At the PET-OMat-S (machine-learned potential) level, VMoO₅ (space group P4/n, No. 85) (+1.2% shear strain between [001] and [110]) shows a strain energy of 0.080 meV per atom and a tangential stress of 0.153 GPa.
At the revTPSS level, B2 NiBe shows an incompressibility of 197 GPa.